In4P2AsSb [Pmm2, no. 25]
functional: PBEsol
atomic volume: 28.3 Å³ per atom